We ran LAK on r2SCAN geometries on a Zn atom (bonded to 4 O; 3.78 Å from the defect) (the lower in coupling of 2 such) at an O vacancy (charge +2; the missing O was bonded to 1 Ga and 2 Zn; nearest metals Zn at 2.0 Å, Zn at 2.7 Å, Ga at 2.7 Å, Zn at 2.8 Å and Zn at 3.0 Å) in a-Ga-Zn-O (cation ratio Ga:Zn = 1:5) (remark: such values missed their lab check; a learned potential made the glass; includes a lasting rearrangement of the glass) and found that its quadrupole coupling C_Q of ⁶⁷Zn is -35.1 MHz.